Simulation summary

* Zr2Mn3Ni (P63/mmc): r2SCAN crystal density 6.96 g/cm^3, energy above the convex hull of competing phases 7 meV atom⁻¹, cohesive energy (E_coh) 4.53 eV per atom, total density of states (TDOS) at EF 0.79 per eV per atom
* KAg2SbS4 (I-42m): r2SCAN crystal density 4.13 g/cm^3, energy above the convex hull of competing phases -1 meV atom⁻¹, cohesive energy (E_coh) 3.11 eV per atom
* Sr4In2N (I41/amd): r2SCAN crystal density 4.69 g/cm^3, energy above the convex hull of competing phases -23 meV atom⁻¹, cohesive energy (E_coh) 3.04 eV per atom, total density of states (TDOS) at EF 0.42 per eV per atom; vs experiment: density = 4.69 g/cm³ (tetragonal, calculated from X-ray cell)
* triclinic As2Co2O8Sr (P-1): r2SCAN+U crystal density 4.81 g/cm^3, energy above the convex hull of competing phases -10 meV atom⁻¹
* CrSi2-type Ge2Ta: r2SCAN crystal density 11.26 g/cm^3, cohesive energy (E_coh) 5.41 eV per atom, total density of states (TDOS) at EF 0.389 per eV per atom; vs experiment: density = 11.392 g/cm³ (CrSi2 type, X-ray density)
* monoclinic Ag12In11NbSe36Zn12 (Cm): r2SCAN+rVV10 crystal density 5.63 g/cm^3, energy above the convex hull of competing phases 45 meV atom⁻¹, cohesive energy (E_coh) 3.24 eV per atom
* cubic CoFe64Si63 (Pm-3m): r2SCAN crystal density 6.92 g/cm^3, energy above the convex hull of competing phases 14 meV atom⁻¹, cohesive energy (E_coh) 4.93 eV per atom, total density of states (TDOS) at EF 0.09 per eV per atom
* rhombohedral Al3Dy2Fe14 (R-3m): r2SCAN crystal density 7.37 g/cm^3, energy above the convex hull of competing phases 86 meV atom⁻¹, total density of states (TDOS) at EF 0.85 per eV per atom
* monoclinic NbSe4Zr (P2/m): r2SCAN+rVV10 crystal density 5.86 g/cm^3, energy above the convex hull of competing phases 59 meV atom⁻¹, cohesive energy (E_coh) 5.16 eV per atom, total density of states (TDOS) at EF 0.41 per eV per atom
* monoclinic LaLu15O56Zr16 (C2): r2SCAN crystal density 6.11 g/cm^3, energy above the convex hull of competing phases 134 meV atom⁻¹, cohesive energy (E_coh) 7.30 eV per atom
* Mn2Ga2S5 (P-3m1): r2SCAN+U+rVV10 crystal density 3.78 g/cm^3, energy above the convex hull of competing phases 12 meV atom⁻¹; vs experiment: density = 3.73 g/cm³ (trigonal)
* rhombohedral AlSe (R3m): r2SCAN crystal density 3.38 g/cm^3, energy above the convex hull of competing phases 2 meV atom⁻¹, cohesive energy (E_coh) 3.90 eV per atom
* trigonal Ba2NiO6Os (P-3m1): r2SCAN crystal density 7.72 g/cm^3, energy above the convex hull of competing phases -20 meV atom⁻¹, cohesive energy (E_coh) 5.46 eV per atom, total density of states (TDOS) at EF 0.55 per eV per atom
* hexagonal GaN2Y3 (P6_3/mmc): LDA crystal density 5.88 g/cm^3, energy above the convex hull of competing phases 82 meV atom⁻¹, total density of states (TDOS) at EF 0.37 per eV per atom
* triclinic Nb2O11Sr6 (P1): r2SCAN crystal density 5.03 g/cm^3, energy above the convex hull of competing phases -7 meV atom⁻¹, cohesive energy (E_coh) 6.03 eV per atom
* cubic Ru2SbSc (Fm-3m): r2SCAN crystal density 9.59 g/cm^3, energy above the convex hull of competing phases -97 meV atom⁻¹, cohesive energy (E_coh) 5.45 eV per atom, total density of states (TDOS) at EF 0.04 per eV per atom